Computed values

the reaction NbCl2* → NbCl* + Cl* on Si-terminated NbSi2(10-12) / optB88-vdW//rev-vdW-DF2 (remark: the same calculation in rev-vdW-DF2 missed its lab check; the surface itself rearranges; the saddle has no imaginary mode on a rigid slab) / forward barrier E<sub>a</sub>,fwd, referenced to the adsorbed reactant: 0.31 eV
CH<sub>2</sub>OH_ad → CHOH_ad + H_ad on IrSi (011) (Si-terminated, axes b < a < c) / RPBE//rev-vdW-DF2 / forward barrier E<sub>a</sub>,fwd, referenced to the adsorbed reactant: 0.52 eV